Simulation summary

We ran PBE on Li3TaO4 in Pmn2_1, orthorhombic (-0.5% uniaxial deformation along [001]) (remark: doubtful) and found that its hole mass (harmonic mean over directions) is 3.362 m_e.
We ran revPBE on a two-dimensional crystal of GaSe (biaxial strain ε_∥ = -1%) and found that its ionization potential is 5.76 eV.
When PbAsO3 in Fm-3m, cubic is calculated with PBEsol, the volume is 12.4 Å³ per atom.
When PbSiCSn in Pmm2, orthorhombic is calculated with PET-OMat-S (machine-learned potential), the energy of formation is 0.40 eV per atom.